Computed values

compound & case & functional & remark & E(0/-2) − E_V, with E_V of amorphous Si3N4 [eV] \\
\hline
C_Si point defect near the interface of SiO2 on Si3N4 & d = 1.8 Å from interface 2 into a-SiO2, first shell 1 N / 3 O & HISS & one site in one model; includes a wider rearrangement of the stack; its depth differs with its charge; the same calculation in HSE06 missed its lab check & 4.85 \\